Computed values

Q: What does r²SCAN+D3(BJ) give for HfTa2SnSe8 [P2/m]?
A: The density of states within about 0.4 eV of the Fermi energy is 0.217 states/eV per atom.

Task: estimate the PBEsol result for the (10-10) surface of Pb4Cd2Se5Te [P-3m1] (3.7 Å film).
Answer: calculated band gap 1.0 eV

Q: What does PBEsol+SOC give for the (100) surface of PbFCl-type CeOCl [P4/nmm] (4.0 Å film)?
A: The workfunction is 3.2 eV.

Q: What does HSE06 give for Br substituting for Te (site 2 of 2) in Pd13Te3 [Fd-3m] (1 in 6)?
A: The density of states within about 0.4 eV of the Fermi energy is 0.416 states/eV per atom.

Task: estimate the SCAN+rVV10 result for a (010) slab of MoSnIn2O8 [Cmmm, #65] (film thickness 10.4 Å).
Answer: calculated minimum direct energy gap 1.338 eV

Task: estimate the r²SCAN result for Pd2Pt2SiGe [Imma].
Answer: bulk modulus K 177 GPa

Q: What does r²SCAN give for a (010) slab of AuSrBa4 [P21/m, #11] (film thickness 12.5 Å)?
A: The surface energy is 0.4 J/m2.

Q: What does r²SCAN+D4 give for the C(O) defect (5-fold site) in güggenite (Cu2MgO3) (16.7% C-doped)?
A: The density of states within about 0.4 eV of the Fermi energy is 0.326 states/eV per atom.

Q: What does MS-PBEl give for the Fe(Pt) defect in InPt2Mg [P4/mmm, #123] (substituted fraction x = 1/16)?
A: The density of states within about 0.4 eV of the Fermi energy is 0.310 states/eV per atom, the spin polarization ratio near the Fermi energy is -1.24 %, the total spin magnetic moment of the cell is 1.974 μB and the maximum local spin moment is 2.385 μB.

Task: estimate the HSE06 result for Sn substituting for Sb in a sheet of Cu2Sb2S5 (1 in 8) (remark: doubtful).
Answer: workfunction 6.3 eV

Task: estimate the PBEsol result for a (010) slab of Bi6Y5La [C2/m, #12] (film thickness 6.7 Å).
Answer: surface energy 1.1 J/m2

Q: What does HISS give for a (11-20) slab of HgNa2K2As2 [R-3m, #166] (film thickness 10.6 Å)?
A: The calculated band gap is 1.3 eV.

Task: estimate the r²SCAN result for a (110) slab of InAg2Ca [Fm-3m, #225] (film thickness 9.8 Å).
Answer: surface energy 0.7 J/m2

Task: estimate the r²SCAN+D3(BJ) result for the V(Al)^{×} defect (site 2 of 4) in ordered AlP0.125As0.875 [R3, #146] (64-atom supercell, referenced to the pure elements) (remark: doubtful: it includes the strain energy of another functional's geometry).
Answer: ΔEf 3.5 eV

Task: estimate the r²SCAN result for the Hf(Y) defect in Ni5YB2 [Immm, #71] (substituted fraction x = 1/4).
Answer: substitution energy E_sub 0.0 eV

Task: estimate the PBEsol result for a (11-20) slab of InPdPtLa [P-6m2, #187] (film thickness 9.2 Å).
Answer: surface energy 1.2 J/m2

Task: estimate the HSE06 result for a (110)-oriented film of RhMnZr2 (thickness ≈ 11 Å, Ti substituted for the outermost Mn) (remark: doubtful).
Answer: workfunction 4.3 eV

Q: What does r²SCAN+SOC give for Ga2Zn2Ca2Ba [R-3m, #166]?
A: The density of states within about 0.2 eV of the Fermi energy is 0.396 states/eV per atom.

Q: What does PBEsol give for a (100) slab of NiCoFeMn [I-4m2, #119] (film thickness 5.2 Å)?
A: The ⟨dNN⟩ is 2.418 Å, the distance between the top and bottom atomic planes of the slab is 3.965 Å and the shortest nearest-neighbor distance is 2.375 Å.

Q: What does HSE06 give for a (11-20) slab of VTi2ZrN4 [R-3m, #166] (film thickness 7.5 Å)?
A: The density of states within about 0.2 eV of the Fermi energy is 0.338 states/eV per atom.

Task: estimate the HSE12s result for a (100) slab of Ti2Si [I4/mcm, #140] (film thickness 12.2 Å) (remark: doubtful: it includes the strain energy of another functional's geometry).
Answer: surface energy 3.0 J/m2

Task: estimate the HSE06 result for P substituting for Se (site 2 of 4) in Cd5Hg3S4Se4 [R3m] (1 in 12).
Answer: substitution energy E_sub 1.8 eV

Q: What does r²SCAN give for the Al(Ni) defect in NiHfP [P-6m2, #187] (substituted fraction x = 1/12)?
A: The density of states within about 0.4 eV of the Fermi energy is 0.420 states/eV per atom.

Q: What does EAM (force field) give for the (010) surface of CoPt2Ni3 [Cm] (5.3 Å film) (remark: doubtful: the cells may differ in a second way, such as a distortion that only some of them made, so their differences needn't come from the stated change)?
A: The surface energy is 2.5 J/m2.